Simulation summary

We ran PBEsol ΔSCF on r2SCAN+rVV10 geometries on a P atom (in Cl2P; bonded to 2 Cl, and to O and Ir of the surface) of reacted PCl3 (split into Cl2P (on Ir and O) and Cl (on Ir)) on (2×2)-O_fcc/Ir(111) at θ_O = 0.25 (coverage 0.98 × 10¹⁴ cm⁻²) (remark: its lab check passed, but had no case like this; other products may be lower) and found that its core-level P 2p3/2 binding energy (from the Fermi level, calibrated to one measured line) is 131.80 eV. When the reaction Al(acac)Cl* → AlCl* + acac* on Al-terminated RuAl(100) (acac: acetylacetonate) is calculated with RPBE//rev-vdW-DF2 (remark: this method puts whole depositions too far uphill), the reaction energy (each species adsorbed separately) is 1.43 eV. When the [1-210](20-27) symmetric tilt GB (tilt axis, then GB plane) in hcp Ru is calculated with PBEsol + Landauer transport (remark: the same calculation in r2SCAN missed its lab check; a lower structure may exist), the specific resistance is 0.494 fΩ m², the mean electron reflection probability is 46.3 % and the Landauer conductance per area is 0.9381 ×10¹⁵ S/m². When an H atom (of a hydroxyl; nearest O at 0.967 and 2.19 Å; its O has Ga at 1.92 Å (which has 5 O), In at 2.11 Å (6 O)) at interstitial H (charge -1; as a hydroxyl; nearest metals Ga at 2.4 Å, In at 2.6 Å, In at 2.6 Å, Ga at 2.8 Å and In at 2.9 Å) in amorphous In-Ga mixed oxide with a molar In-to-Ga ratio of 2:1 is calculated with HSE06 on r2SCAN geometries (remark: such values missed their lab check, which had only other elements; a learned potential made the glass; metals trap two of the electrons, and in HSE06 such forms are almost never as stable as charge +1), the quadrupole coupling C_Q of ²H is 0.289 MHz and the field-gradient asymmetry η is 0.04. We ran r2SCAN+rVV10 on a freestanding (111)-oriented ZrO2 thin film 8 cation layers thick, cut from the ferroelectric orthorhombic Pca2_1 phase (P along c, adsorption of 1 OH⁻ on the P+ surface and 1 H⁺ on the P− surface per 46 Å²) (remark: not checked against measurements) and found that its effective coordination number in cation layer 7 (counted from the polarization's positive face) is 6.7 and its effective coordination number in cation layer 8 (counted from the polarization's positive face) is 5.8. We ran r2SCAN+rVV10 on interstitial Ti in rhombohedral Sb2Te3 (R-3m) (remark: this charge state isn't settled) and found that its Bader charge of the Ti atom (defect charge +2) is 1.33 e and its Bader charge of the Ti atom (defect charge +1) is 1.33 e. We ran a collision-limit estimate on CCSD(T)//PBE0-D3(BJ) with Lindemann falloff on the gas-phase reaction CF2CCHC(CF2)OH → CF2CCC(CF2)OH + H (remark: not checked against measurements) and found that its log10 of an upper bound on the rate constant in s⁻¹ (300 °C, in 100 Pa of N2) is -17.2. When the gas-phase reaction Zr(NEtMe)4 + NH3 → Zr(NH2)(NEtMe)3 + HNEtMe is calculated with PBE0-D3(BJ) (remark: not checked against measurements; the barrier from the reactants' complex may be much higher), the activation enthalpy at 298 K (one step, from separated reactants) is 8.8 kJ/mol and the activation entropy at 298 K and 1 bar (one step, from separated reactants) is -168 J/(mol K). When zirconium at the coincidence-lattice interface between the (111) face of Cu and the (0001) face of Ru (Cu site, d = 3.2 Å from interface, 0.72 nm²/solute atom, surface cells 13:12, twist θ = 16.1°, ε(Ru) = -2.7% and -2.7%) is calculated with r2SCAN (remark: not checked against measurements; an idealized interface, with no sites tried inside the Ru), the segregation energy from a substitutional site in bulk Cu (negative if bound) is -0.24 eV. When interstitial H in amorphous In-Ga-Zn oxide (In:Ga:Zn = 10:1:1) (mean over samples, Fermi level at the conduction band minimum, against ½H2) is calculated with HSE06 (relaxed in HSE06) (remark: a learned potential made the glass; the activation energy is too high, to judge by measurements), the lowest formation energy plus long-range migration barrier (charge +1) is -0.17 eV. When the reaction WHCl3(g) + e⁻ → WHCl2⁻(g) + Cl(g) is calculated with r2SCAN-D4//ωB97X-D3(BJ) (remark: not checked against measurements), the thermochemical threshold energy at 0 K is 2.69 eV. We ran HISS on an arsenic dopant on a gallium site (As_Ga) in wurtzite gallium nitride (P63mc) (total spin moment of 1 μB in the +1 charge state and 0 μB in the 0 charge state) (remark: one charge is never the lowest (negative U); such values missed their lab check) and found that its relaxation energy (charge +1, from the geometry of charge 0) is 1.41 eV, its Huang Rhys factor (charge +1, from the geometry of charge 0) is 39, its effective phonon energy (charge +1, along the +1/0 configuration coordinate) is 34 meV, its relaxation energy (charge 0, from the geometry of charge +1) is 1.17 eV, its Huang Rhys factor (charge 0, from the geometry of charge +1) is 29 and its effective phonon energy (charge 0, along the +1/0 configuration coordinate) is 37 meV. We ran r2SCAN+rVV10 on a freestanding (100)-oriented Hf0.5Zr0.5O2 thin film 6 cation layers thick, cut from the ferroelectric orthorhombic Pca2_1 phase (Ps along c, interleaved Hf and Zr atomic layers, double-sided HF adsorption, 1 per side per 26 Å² cell) (remark: not checked against measurements) and found that its change from the bulk in the spacing between cation layers 1 and 2 (counted from the polarization's positive face) is 0.4 %, its change from the bulk in the spacing between cation layers 2 and 3 (counted from the polarization's positive face) is 0.3 %, its change from the bulk in the spacing between cation layers 3 and 4 (counted from the polarization's positive face) is 0.3 %, its change from the bulk in the spacing between cation layers 4 and 5 (counted from the polarization's positive face) is 0.3 % and its change from the bulk in the spacing between cation layers 5 and 6 (counted from the polarization's positive face) is 0.3 %. When one Ar atom in vitreous SiO2 (in the ring of 7 Si and 7 O forming one cell's limiting constriction, whose centre lies 2.08 Å from the nearest atom of the undistorted network, shortest contact 2.70 Å for Ar···O) is calculated with transition-state theory on r2SCAN+rVV10 (remark: not checked against measurements; a learned potential made the glass; uncertain by an order of magnitude or more), the log10 of the permeability in mol/(m s Pa) (that cell's, dilute gas, 25 °C) is -30.8, the log10 of the permeability in mol/(m s Pa) (that cell's, dilute gas, 200 °C) is -24.6, the log10 of the permeability in mol/(m s Pa) (that cell's, dilute gas, 400 °C) is -21.5 and the log10 of the permeability in mol/(m s Pa) (that cell's, dilute gas, 900 °C) is -18.3. We ran r2SCAN-D4/SMD//B3LYP-D4 on the aqueous cleavage of the Si-N bond of Si(NH2)3-NH2 (a cluster model of silicon nitride) by H3PO4 (3 further explicit waters, etchant at 1 mol/L, associative path) (remark: this method missed its lab check) and found that its Gibbs energy of the reactant complex relative to the separated reactants (25 °C) is -25.7 kJ/mol, its Gibbs energy of the first transition state relative to the separated reactants (Si-O forms and H transfer, 25 °C) is -5.8 kJ/mol, its Gibbs energy of the first intermediate relative to the separated reactants (adduct, 25 °C) is -93.6 kJ/mol, its Gibbs energy of the second intermediate relative to the separated reactants (adduct, 25 °C) is -93.3 kJ/mol, its Gibbs energy of the second transition state relative to the separated reactants (2 H transfers, 25 °C) is -73.8 kJ/mol and its Gibbs energy of the third intermediate relative to the separated reactants (adduct, 25 °C) is -78.7 kJ/mol. We ran optB88-vdW//PBE0-D3(BJ) on the gas-phase reaction AlHBr2 → AlBr2 + H (remark: not checked against measurements) and found that its reaction enthalpy at 298 K is 331.6 kJ/mol. We ran RPBE on rescaled r2SCAN geometries on the V_Si–N complex in palladium silicide (Pd2Si) (P-62m) (the lowest of the inequivalent Si sites, N next to 1 Si and 3 Pd, host Si displaced off the lattice sites, including the vacancy's formation, N taken from N2 gas, removed Si referred to the pure element) (remark: not checked against measurements; the whole cell distorts, so it may depend much on the cell's size) and found that its solution energy (without zero-point energy) is 3.89 eV and its solution energy (with zero-point energy from r2SCAN) is 3.89 eV. When the reaction O-H* + Ru(EtCp)2 → O-Ru(EtCp)* + EtCpH (Ru(EtCp)2 = bis(ethylcyclopentadienyl)ruthenium) on (0001) surface of wurtzite CoO bearing 5.7 bridging OH groups per square nanometre, representing cobalt native oxide (10 Pa gas pressure, 1.40 nm² cell) is calculated with transition-state theory on HSE06-D3(BJ)//r2SCAN+rVV10 (remark: r2SCAN+rVV10 missed its lab check on sticking probabilities), the log10 of the net rate per site in s⁻¹, ignoring competing reactions (150 °C) is -14.0, the log10 of the net rate per site in s⁻¹, ignoring competing reactions (250 °C) is -11.5, the log10 of the net rate per site in s⁻¹, ignoring competing reactions (350 °C) is -9.8 and the log10 of the net rate per site in s⁻¹, ignoring competing reactions (450 °C) is -8.5. We ran PBEsol on ZrSiTe (P4/nmm) (r2SCAN structure) (remark: without dispersion, so weakly bound layers or chains may lie too far apart) and found that its mean Fermi velocity is 6.58 ×10⁵ m/s. When the reaction O-[C5H13O2Si]* + MoCl5 → O-MoCl4* + [C5H13O2Si]Cl at a full inhibitor layer of trimethoxy(propyl)silane (bound by Si(nPr)(OMe)3 + H* → SiC5H13O2* + CH4O; 1.8 per nm²) on TiN(111) with a full monolayer of O at the next-layer N lattice sites and 1/3 ML H bonded to O (10 Pa gas pressure, 1.62 nm² cell) is calculated with transition-state theory on optB88-vdW//r2SCAN+rVV10 (remark: not checked against measurements; each molecule is taken to wait as the bound ion; the adsorbed precursor is ionized, so this holds only at about one per cell; with estimated vibrations), the log10 of the rate constant of the reaction from the adsorbed state in s⁻¹ (400 °C) is -3.4. When the bimolecular gas-phase exchange Rh(CH2CHCH2)3 + Al(C2H5)3 → Rh(CH2CHCH2)2(C2H5) + Al(CH2CHCH2)(C2H5)2 is calculated with ωB97M-V//ωB97X-D3(BJ) (remark: not checked against measurements; DFT didn't confirm the whole path; part of the path wasn't followed, so the barrier may be higher), the transition-state enthalpy at 298 K (relative to the separated reactants, singlet path, step 1 of 2) is 19.6 kJ/mol. When the reaction RuCl3(NH2)(g) + e⁻ → RuCl3⁻(g) + NH2⁺(g) + e⁻ is calculated with CCSD(T)//ωB97X-D3(BJ) (remark: not checked against measurements; a large triples correction), the thermochemical threshold energy at 0 K is 9.85 eV. We ran RPBE//rev-vdW-DF2 on the reaction MoO(NH3)Cl3* → MoO(NH3)Cl2* + Cl* on Mo/N-terminated β-Mo2N(001) (remark: this method puts whole depositions too far uphill) and found that its reaction energy (each species adsorbed separately) is 0.08 eV. When the ligand transfer F* + Si(CH3)4 → CH3* + SiF(CH3)3, which hands CH3 to a top Al atom (originally bonded to 5 F) on amorphous form of AlF3 (surface unit cell of 1.39 nm²) is calculated with r2SCAN+rVV10 (remark: one site of one small amorphous model), the zero-point correction to the activation barrier (from the adsorbed state) is -0.02 eV, the zero-point correction to the transition-state energy (relative to the separated reactants) is -0.02 eV, the zero-point correction to the adsorption energy before reaction is 0 eV and the zero-point correction to the reaction energy (from the separated reactants to the separated products) is -0.02 eV. When a Ga atom (bonded to 4 O; to 5 O without the defect; 2.21 Å from the defect) at an O vacancy (charge +2; the missing O was bonded to 1 In, 2 Ga and 1 Zn; nearest metals In at 2.2 Å, Ga at 2.2 Å, Ga at 2.4 Å, Zn at 3.1 Å and Ga at 3.2 Å) in amorphous indium gallium zinc oxide with an atomic ratio of In:Ga:Zn = 4:2:3 is calculated with LAK on r2SCAN geometries (remark: such values missed their lab check; a learned potential made the glass; the structure isn't a minimum in HSE06), the quadrupole coupling C_Q of ⁷¹Ga is -24.6 MHz. When the reaction O-H* + (O)2Hf(NEtMe)2* → (O)3Hf(NEtMe)* + HNEtMe (later ligand exchange; following O-H* + Hf(NEtMe)4 → O-Hf(NEtMe)3* + HNEtMe and then O-H* + O-Hf(NEtMe)3* → (O)2Hf(NEtMe)2* + HNEtMe; the grafted Hf is bonded to three O of the surface) on hydroxylated monoclinic HfO2(-111) with 2.3 terminal and 2.3 bridging OH/nm² (surface cell area 1.31 nm²) is calculated with transition-state theory on RPBE//r2SCAN+rVV10 (remark: r2SCAN+rVV10 missed its lab check on barriers; a lower path may exist; the products lie above the transition state), the log10 of the rate constant of crossing the barrier in s⁻¹ (100 °C) is 2.9, the log10 of the rate constant of crossing the barrier in s⁻¹ (200 °C) is 5.0, the log10 of the rate constant of crossing the barrier in s⁻¹ (300 °C) is 6.3 and the log10 of the rate constant of crossing the barrier in s⁻¹ (400 °C) is 7.3. We ran r2SCAN on tetragonal (P42/nmc) HfO2 with Nd on 6.25% of the cation sites and compensating vacancies on 1.56% of the O sites (clamped to the polar phase's (001) plane at -2% biaxial strain, in its own lowest orientation, one quasi-random Hf30Nd2O63 cell) (remark: not checked against measurements; the tetragonal cell is distorted, and is tetragonal only on average) and found that its mean optical permittivity is 4.71. When the etch step (*Si)(*SiH)SiF2 + HCl(g) → (*SiH)SiClF2 + *SiH (HCl breaking the Si-Si back bond; once the site has reacted with 1 HF) on Si(110), with one H on each top Si atom (1.25 nm² cell) is calculated with HSE06-D3(BJ)//r2SCAN+rVV10 (remark: not checked against measurements), the adsorption energy before reaction (negative if bound) is -0.24 eV and the reaction energy (from the separated reactants to the product) is -1.38 eV. We ran r2SCAN on HSE06 geometries on a vacant nitrogen site (Va_N) in β-silicon nitride (charge -2, spin 1/2, on the N site with 3 Si at a mean 1.74 Å, about Cs symmetry, nucleus: Si with 3 N at 1.79 to 1.82 Å and 1 Si at 2.47 Å, 2.47 Å from the atom with the most spin, mean of 2 alike) and found that its net spin on the atom (in its Voronoi cell) is 0.182 electrons. When Al on the Si site at the (011) twin boundary in C54 TiSi2 (areal solute density 1/1.13 nm⁻², indices referred to a cell with a < b < c) is calculated with r2SCAN (remark: not checked against measurements), the segregation energy from a substitutional site in bulk TiSi2 (negative if bound) (most stable site) is 0.01 eV. When an O atom (neighbours Ga at 1.84 Å (which has 4 O), Ga at 1.85 Å (3 O), In at 2.13 Å (6 O); 2.73 Å from the defect) at an O vacancy holding one H (charge +1; as H on metal; the missing O was bonded to 2 Ga and 1 Zn; nearest metals Ga at 1.8 Å, Ga at 2.1 Å, Ga at 3.2 Å, Zn at 3.4 Å and Zn at 3.4 Å) in amorphous indium gallium zinc oxide with an atomic ratio of In:Ga:Zn = 1:1:2 is calculated with r2SCAN (remark: such values missed their lab check; a learned potential made the glass; includes a lasting rearrangement of the glass), the quadrupole coupling C_Q of ¹⁷O is 5.98 MHz and the field-gradient asymmetry η is 0.23. We ran transition-state theory on HSE06-D3(BJ)//r2SCAN+rVV10 with a ωB97M-V cluster correction on the etch step (*Ge)3GeH + HCl(g) → (*Ge)2GeHCl + *GeH (HCl breaking the Ge-Ge back bond) on Ge(111) with a single hydrogen atom chemisorbed on each first-layer germanium atom (1.25 nm² supercell) (remark: r2SCAN+rVV10 missed its lab check on barriers) and found that its log10 of the rate of crossing the barrier in s⁻¹ (from the gas at 1 Torr, per free site, 25 °C) is -27.8, its log10 of the rate of crossing the barrier in s⁻¹ (from the gas at 1 Torr, per free site, 250 °C) is -14.5, its log10 of the rate of crossing the barrier in s⁻¹ (from the gas at 1 Torr, per free site, 600 °C) is -7.3 and its log10 of the rate constant of crossing the barrier in s⁻¹ (from the adsorbed state, 25 °C) is -21.0.